r2SCAN run on excess boron atom in a-Ti37Al27C36, mean over sampled cells, zero-point vibrations neglected (remark: not checked against measurements; a most stable site has a host atom moved to another place, and a lower one may have been missed; a learned potential made the glass) finished: solution energy at the most stable site per atom, relative to α-rhombohedral B = -0.97 eV
r2SCAN run on excess chlorine atom in a-Ta50N32O18, in one cell, at the most stable site, with nearby atoms Ta 2.45, Ta 2.47, Ta 2.60, O 2.68, O 2.70, O 2.79, O 2.80 Å away, without zero-point energy (remark: not checked against measurements; a cell of the glass isn't fully settled; a most stable site has a host atom moved to another place, and a lower one may have been missed; a learned potential made the glass) finished: absorption energy per atom at the most stable site relative to Cl2 gas = -1.86 eV
PBEsol on rescaled r2SCAN geometries run on excess argon atom in a-Ti37Al27C36, in one cell, at the most stable site, with nearby atoms Al 2.62, Ti 2.66, Ti 2.72, Ti 2.80, C 2.81, C 2.97, C 2.97 Å away, without zero-point energy (remark: not checked against measurements; a site's energy may be too low, if the glass itself settled; a most stable site has a host atom moved to another place, and a lower one may have been missed; a learned potential made the glass) finished: solution energy at the most stable site per atom, relative to Ar gas = 3.25 eV
r2SCAN run on excess argon atom in a-Ta36Si14N50, mean over sampled cells, zero-point vibrations neglected (remark: not checked against measurements; the glass itself settled at a site, which makes this unsure; a most stable site has a host atom moved to another place, and a lower one may have been missed; a learned potential made the glass) finished: solution energy at the most stable site per atom, relative to Ar gas = 2.74 eV